Computed values

We ran r2SCAN+rVV10, with independent particles on Pr4Pt3Te [P6_3/mmc, #194] and found that its imaginary part of the film's refractive index at 365 nm is 2.51 and its real part of the film's complex refractive index at 365 nm is 3.22.

When TaNiAl [Amm2, #38] is calculated with r2SCAN, with independent particles, the imaginary part of the film's refractive index at 365 nm is 2.51 and the real part of the film's complex refractive index at 365 nm is 2.52.

We ran r2SCAN+U with the gap of HSE06, with independent particles on BiV5O10 [P1, #1] and found that its imaginary part of the film's refractive index at 365 nm is 0.83 and its real part of the film's complex refractive index at 365 nm is 2.51.

When La3Pt4Zn4 [Immm, #71] is calculated with r2SCAN, with independent particles, the imaginary part of the film's refractive index at 365 nm is 2.65 and the real part of the film's complex refractive index at 365 nm is 2.59.